r²SCAN+rVV10 on rev-vdW-DF2 geometries gives an ordered monolayer of the carboxylic acid C13H23F3O2 (R-COOH → RCOO* + ½ H2, R = 12,12,12-trifluorododecyl) on bare Co(0001) (remark: not checked against measurements; a small difference, which magnifies errors) a reaction energy per additional molecule as coverage goes from 3.17 to 3.81 nm⁻² (negative if favourable) of -2.2 eV and a reaction energy per additional molecule as coverage goes from 3.81 to 4.76 nm⁻² (negative if favourable) of -2.1 eV. optB86b-vdW on r²SCAN geometries gives interstitial Sn in MoN in Pnma (remark: not checked against measurements; the perfect host can distort, which makes this less sure; it pushes an atom of Mo off its site) an E<sub>sol</sub>(Sn) vs. bulk Sn of 10.90 eV.